transition-state theory on HSE06-D3(BJ)//r2SCAN+rVV10 run on HfF4(100), ligand transfer F* + Sn(CH3)4 → CH3* + SnF(CH3)3, which hands CH3 to a top Hf atom (originally bonded to 6 F), 1.52 nm² cell (remark: r2SCAN+rVV10 missed its lab check on barriers; the products lie above the transition state) finished: log10 of the rate constant of crossing the barrier in s⁻¹ (from the adsorbed state, 150 °C) = 4.8, log10 of the rate constant of crossing the barrier in s⁻¹ (from the adsorbed state, 250 °C) = 6.0, log10 of the rate constant of crossing the barrier in s⁻¹ (from the adsorbed state, 350 °C) = 6.9
transition-state theory on HSE06-D3(BJ)//r2SCAN+rVV10 run on otherwise clean Si(001)-2×1, reaction SbH2* → SbH* + H* (decomposition of an adsorbed fragment; the group's H moves to a surface Si atom that is three or more bonds from its site, and its Sb atom bonds to a surface Si atom that is bonded to its site) at the two atoms of one dimer (Si-SbH2 and Si-H), 2.36 nm² cell (remark: r2SCAN+rVV10 missed its lab check on barriers; a bare dimer is flat rather than buckled in some state; a spin crossing wasn't calculated; its electronic state is in doubt; the forward barrier counts from a state in which a bond has already changed) finished: log10 of the rate constant of crossing the barrier in s⁻¹ (from an intermediate, 400 °C) = 7.0, log10 of the rate constant of crossing the barrier in s⁻¹ (from an intermediate, 600 °C) = 8.3, log10 of the rate constant of crossing the barrier in s⁻¹ (from an intermediate, 800 °C) = 9.1, log10 of the rate constant of crossing the barrier in s⁻¹ (from an intermediate, 1000 °C) = 9.6
transition-state theory on r2SCAN+rVV10 run on α-quartz SiO2(10-10), vicinal silanol coverage 7.6 nm⁻², reaction O-H* + SiH3(NiPr2) → O-SiH3* + HNiPr2 (first ligand exchange), surface cell area 1.31 nm² (remark: this method missed its lab check on barriers) finished: log10 of the rate constant of crossing the barrier in s⁻¹ (from an intermediate, 100 °C) = 11.4, log10 of the rate constant of crossing the barrier in s⁻¹ (from an intermediate, 200 °C) = 11.7, log10 of the rate constant of crossing the barrier in s⁻¹ (from an intermediate, 300 °C) = 11.9, log10 of the rate constant of crossing the barrier in s⁻¹ (from an intermediate, 400 °C) = 12.0
transition-state theory on HSE06-D3(BJ)//r2SCAN+rVV10 run on bare p(2×2) reconstruction of Ge(100), dimers buckled, reaction SiH3(NiPr2) → SiH3* + NiPr2* (dissociative adsorption), surface cell area 1.28 nm² (remark: r2SCAN+rVV10 missed its lab check on barriers) finished: log10 of the rate constant of crossing the barrier in s⁻¹ (from the adsorbed state, 100 °C) = 2.7, log10 of the rate constant of crossing the barrier in s⁻¹ (from the adsorbed state, 200 °C) = 4.7, log10 of the rate constant of crossing the barrier in s⁻¹ (from the adsorbed state, 300 °C) = 6.1, log10 of the rate constant of crossing the barrier in s⁻¹ (from the adsorbed state, 400 °C) = 7.0
transition-state theory on HSE06-D3(BJ)//r2SCAN+rVV10 run on β-Si3N4(0001) slab capped with 6.0 OH/nm² and 6.0 NH/nm², etch step (*N)2(*NH)SiF + HF(g) + NH3(g) → (*N)(*NH)SiF2 + *NH + NH3(g) (HF breaking the Si-N back bond (to *N), with NH3 as the proton's relay), 1.50 nm² supercell (remark: r2SCAN+rVV10 missed its lab check on barriers; a proton is already shared or passed in the adsorbed state; the products lie above the transition state; the surface is metastable, as it has a lower form) finished: log10 of the rate constant of crossing the barrier in s⁻¹ (from the adsorbed state, 250 °C) = 1.7, log10 of the rate constant of crossing the barrier in s⁻¹ (from the adsorbed state, 600 °C) = 6.4
transition-state theory on HSE06-D3(BJ)//r2SCAN+rVV10 with a ωB97M-V cluster correction run on hydrogen-covered germanium (110) surface, reaction H* + H* → H2(g) (recombinative desorption) at two top atoms that face each other across a trough (Ge-H and Sn-H), surface cell area 1.36 nm² (remark: r2SCAN+rVV10 missed its lab check on barriers) finished: log10 of the rate constant of crossing the barrier in s⁻¹ (300 °C) = -0.9, log10 of the rate constant of crossing the barrier in s⁻¹ (400 °C) = 1.4, log10 of the rate constant of crossing the barrier in s⁻¹ (500 °C) = 3.1
transition-state theory on RPBE//r2SCAN+rVV10 run on a-HfO2 surface, OH coverage 6.7 nm⁻², reaction O-H* + O-HfCl3* → (O)2HfCl2* + HCl (later ligand exchange; following O-H* + HfCl4 → O-HfCl3* + HCl; the grafted Hf is bonded to one O and one OH of the surface), surface cell area 1.19 nm² (remark: r2SCAN+rVV10 missed its lab check on barriers; a higher saddle may lie on the way; may be largely strain; one patch of a glass that a learned potential made) finished: log10 of the rate constant of crossing the barrier in s⁻¹ (100 °C) = -1.7, log10 of the rate constant of crossing the barrier in s⁻¹ (200 °C) = 1.2, log10 of the rate constant of crossing the barrier in s⁻¹ (300 °C) = 3.1, log10 of the rate constant of crossing the barrier in s⁻¹ (400 °C) = 4.4
transition-state theory on r2SCAN+rVV10 run on Si0.5Ge0.5(100) surface with OH on the Si atom and H on the Ge atom of every dimer, on alternating sides of the dimer row, etch step (*Ge)2(*GeH)Si(OH) + HF(g) + HF(g) → (*Ge)2(*GeH)SiF + HF(g) + H2O(g) (HF replacing OH, with a second HF as the proton's relay), site: Si, initial bonds: O 1.66 Å, Ge 2.39 Å, Ge 2.39 Å, Ge 2.46 Å, bond broken: 1.66 Å, cell area: 1.22 nm² (remark: this method missed its lab check on barriers; one random arrangement of the alloy) finished: log10 of the rate constant of crossing the barrier in s⁻¹ (from the adsorbed state, 25 °C) = -4.0, log10 of the rate constant of crossing the barrier in s⁻¹ (from the adsorbed state, 250 °C) = 2.8, log10 of the rate constant of crossing the barrier in s⁻¹ (from the adsorbed state, 600 °C) = 6.4
transition-state theory on RPBE//r2SCAN+rVV10 run on bare (110) surface of rutile SnO2, ligand transfer O* + Hacnac → O-H* + acnac* (acnac = 4-iminopent-2-en-2-olate), which hands acnac to a top Sn atom (originally bonded to 5 O), surface unit cell of 1.29 nm² (remark: not checked against measurements; sensitive to the slab's thickness) finished: log10 of the rate constant of crossing the barrier in s⁻¹ (from the adsorbed state, 150 °C) = 11.2, log10 of the rate constant of crossing the barrier in s⁻¹ (from the adsorbed state, 250 °C) = 11.5, log10 of the rate constant of crossing the barrier in s⁻¹ (from the adsorbed state, 350 °C) = 11.7
transition-state theory on RPBE//r2SCAN+rVV10 run on Pt(111) surface, no adsorbates or surface termination groups, reaction SiH2Cl* → SiH2* + Cl* (further dissociation; following SiH2Cl2 → SiH2Cl* + Cl*; the grafted Si is bonded to one Pt of the surface), surface cell area 1.07 nm² (remark: not checked against measurements; its electronic state is in doubt) finished: log10 of the rate constant of crossing the barrier in s⁻¹ (100 °C) = 5.4, log10 of the rate constant of crossing the barrier in s⁻¹ (200 °C) = 6.9, log10 of the rate constant of crossing the barrier in s⁻¹ (300 °C) = 7.8, log10 of the rate constant of crossing the barrier in s⁻¹ (400 °C) = 8.5
transition-state theory on rev-vdW-DF2//r2SCAN+rVV10 run on hydroxylated β-Ga2O3(010) with 5.8 terminal and 5.8 bridging OH/nm², reaction OH* + phenol → OPh* + H2O (surface group's replacement), surface cell area 1.37 nm² (remark: not checked against measurements; the barrier may be largely the molecule's release from another site; the products lie above the transition state) finished: log10 of the rate constant of crossing the barrier in s⁻¹ (from the adsorbed state, 100 °C) = 6.7, log10 of the rate constant of crossing the barrier in s⁻¹ (from the adsorbed state, 200 °C) = 8.0, log10 of the rate constant of crossing the barrier in s⁻¹ (from the adsorbed state, 300 °C) = 8.8, log10 of the rate constant of crossing the barrier in s⁻¹ (from the adsorbed state, 400 °C) = 9.5
transition-state theory on HSE06-D3(BJ)//r2SCAN+rVV10 run on β-ZrF4(100) decorated with a single ZrF4 unit, ligand transfer F* + Si(CH3)4 → CH3* + SiF(CH3)3, which hands CH3 to the added Zr atom (originally bonded to 6 F), surface unit cell of 1.54 nm² (remark: r2SCAN+rVV10 missed its lab check on barriers; a lower path may exist) finished: log10 of the rate constant of crossing the barrier in s⁻¹ (from the adsorbed state, 150 °C) = -6.7, log10 of the rate constant of crossing the barrier in s⁻¹ (from the adsorbed state, 250 °C) = -3.2, log10 of the rate constant of crossing the barrier in s⁻¹ (from the adsorbed state, 350 °C) = -0.9
transition-state theory on rev-vdW-DF2//r2SCAN+rVV10 run on RuAl(110) bearing 1.0 F per nm² on the terrace, etch step *RuF3 + *F → RuF4(g) (the Ru is an adatom, and takes F from the terrace), surface unit cell of 1.00 nm² (remark: not checked against measurements; a higher saddle may lie on the way; its electronic state is in doubt; r2SCAN+rVV10's magnetism here may be an artefact; the products lie above the transition state) finished: log10 of the rate constant of crossing the barrier in s⁻¹ (25 °C) = -6.2, log10 of the rate constant of crossing the barrier in s⁻¹ (250 °C) = 2.0, log10 of the rate constant of crossing the barrier in s⁻¹ (600 °C) = 6.4
transition-state theory on rev-vdW-DF2//r2SCAN+rVV10 run on m-ZrO2(-111) surface, adsorbate-free, reaction AlMe2(OiPr) → AlMe(OiPr)* + Me* (dissociative adsorption), 1.33 nm² surface cell (remark: r2SCAN+rVV10 missed its lab check on barriers) finished: log10 of the rate constant of crossing the barrier in s⁻¹ (from the adsorbed state, 100 °C) = 4.2, log10 of the rate constant of crossing the barrier in s⁻¹ (from the adsorbed state, 200 °C) = 5.9, log10 of the rate constant of crossing the barrier in s⁻¹ (from the adsorbed state, 300 °C) = 7.1, log10 of the rate constant of crossing the barrier in s⁻¹ (from the adsorbed state, 400 °C) = 7.9
transition-state theory on RPBE//r2SCAN+rVV10 run on a-Ta2O5 surface, OH coverage 4.7 nm⁻², reaction O-H* + AlMe2(OiPr) → O-AlMe(OiPr)* + CH4 (first ligand exchange), surface cell area 1.27 nm² (remark: r2SCAN+rVV10 missed its lab check on barriers; one patch of a glass that a learned potential made) finished: log10 of the rate constant of crossing the barrier in s⁻¹ (from the adsorbed state, 100 °C) = 6.9, log10 of the rate constant of crossing the barrier in s⁻¹ (from the adsorbed state, 200 °C) = 7.9, log10 of the rate constant of crossing the barrier in s⁻¹ (from the adsorbed state, 300 °C) = 8.5, log10 of the rate constant of crossing the barrier in s⁻¹ (from the adsorbed state, 400 °C) = 9.0
transition-state theory on HSE06-D3(BJ)//r2SCAN+rVV10 run on 4H-SiC(0001) with 1 ML OH (one per top Si atom), reaction O-H* + Ti(NMe2)4 → O-Ti(NMe2)3* + HNMe2 (first ligand exchange), surface cell area 0.98 nm² (remark: r2SCAN+rVV10 missed its lab check on barriers; on the hexagonally stacked one of this polytype's two terraces) finished: log10 of the rate constant of crossing the barrier in s⁻¹ (from the adsorbed state, 100 °C) = 10.3, log10 of the rate constant of crossing the barrier in s⁻¹ (from the adsorbed state, 200 °C) = 10.8, log10 of the rate constant of crossing the barrier in s⁻¹ (from the adsorbed state, 300 °C) = 11.0, log10 of the rate constant of crossing the barrier in s⁻¹ (from the adsorbed state, 400 °C) = 11.2
transition-state theory on r2SCAN+rVV10 run on Ta(110) surface, no adsorbates or surface termination groups, reaction Cl* + SiMe3* → SiMe3Cl (ligand's removal by a reducing agent's fragment; following SiMe3Cl → SiMe3* + Cl*; the grafted Si is bonded to three Ta of the surface), surface cell area 1.23 nm² (remark: not checked against measurements; the products lie above the transition state) finished: log10 of the rate constant of crossing the barrier in s⁻¹ (100 °C) = -18.5, log10 of the rate constant of crossing the barrier in s⁻¹ (200 °C) = -11.7, log10 of the rate constant of crossing the barrier in s⁻¹ (300 °C) = -7.3, log10 of the rate constant of crossing the barrier in s⁻¹ (400 °C) = -4.2
transition-state theory on ωB97M-V//r2SCAN+rVV10 run on LaF3 (0001) surface, ligand transfer F* + Ga(NMe2)3 → NMe2* + GaF(NMe2)2, which hands NMe2 to a top La atom (originally bonded to 9 F), surface unit cell of 1.33 nm² (remark: r2SCAN+rVV10 missed its lab check on barriers; a higher saddle may lie on the way; a lower path may exist; the products lie above the transition state) finished: log10 of the rate constant of crossing the barrier in s⁻¹ (from the adsorbed state, 150 °C) = -7.2, log10 of the rate constant of crossing the barrier in s⁻¹ (from the adsorbed state, 250 °C) = -3.3, log10 of the rate constant of crossing the barrier in s⁻¹ (from the adsorbed state, 350 °C) = -0.6
transition-state theory on rev-vdW-DF2//r2SCAN+rVV10 run on bare Co(0001), reaction NH3 → NH2* + H* (dissociative adsorption), 0.84 nm² cell (remark: r2SCAN+rVV10 missed its lab check on barriers) finished: log10 of the rate constant of crossing the barrier in s⁻¹ (from the adsorbed state, 400 °C) = 5.0
transition-state theory on HSE06-D3(BJ)//r2SCAN+rVV10 run on otherwise bare InP(110), reaction SH* → S* + H* (decomposition of an adsorbed fragment; the group's H moves to a surface P atom that is three or more bonds from its site, and its S atom bonds to a surface In atom that is two bonds from its site) at two bonded surface atoms (In-SH and P-H), surface cell area 1.47 nm² (remark: r2SCAN+rVV10 missed its lab check on barriers) finished: log10 of the rate constant of crossing the barrier in s⁻¹ (from the start of the path, 400 °C) = 7.4, log10 of the rate constant of crossing the barrier in s⁻¹ (from the start of the path, 550 °C) = 8.1, log10 of the rate constant of crossing the barrier in s⁻¹ (from the start of the path, 700 °C) = 8.7
transition-state theory on ωB97M-V//r2SCAN+rVV10 run on hydroxylated (111) surface of bixbyite-type In2O3, bearing 3.4 bridging OH groups per square nanometre, reaction O-Sn(tBu)(NMe2)2* + H2O → O-Sn(tBu)(NMe2)(OH)* + HNMe2 (co-reactant's ligand exchange; following O-H* + Sn(tBu)(NMe2)3 → O-Sn(tBu)(NMe2)2* + HNMe2; the grafted Sn is bonded to one O of the surface), surface cell area 1.78 nm² (remark: r2SCAN+rVV10 missed its lab check on barriers; a higher saddle may lie on the way) finished: log10 of the rate constant of crossing the barrier in s⁻¹ (from the adsorbed state, 300 °C) = 2.1, log10 of the rate constant of crossing the barrier in s⁻¹ (from the adsorbed state, 400 °C) = 3.6
transition-state theory on rev-vdW-DF2//r2SCAN+rVV10 run on otherwise bare InAs(110), reaction Ga(C2H5)2* → GaC2H5* + H* + C2H4(g) (β-hydride elimination; the group's β H atom goes to a surface In atom that is bonded to its site) at two bonded surface atoms (In-H and As-Ga(C2H5)2), surface cell area 1.57 nm² (remark: not checked against measurements) finished: log10 of the rate constant of crossing the barrier in s⁻¹ (400 °C) = 1.1, log10 of the rate constant of crossing the barrier in s⁻¹ (550 °C) = 3.2, log10 of the rate constant of crossing the barrier in s⁻¹ (700 °C) = 4.7
transition-state theory on HSE06-D3(BJ)//r2SCAN+rVV10 run on chlorinated α-Al2O3(0001) with surface densities of 5.1 nm⁻² terminal Cl and 5.1 nm⁻² bridging OH, reaction O-H* + ZrCl4 → O-ZrCl3* + HCl (first ligand exchange), 1.37 nm² surface cell (remark: r2SCAN+rVV10 missed its lab check on barriers) finished: log10 of the rate constant of crossing the barrier in s⁻¹ (from the adsorbed state, 300 °C) = -3.5, log10 of the rate constant of crossing the barrier in s⁻¹ (from the adsorbed state, 400 °C) = -1.1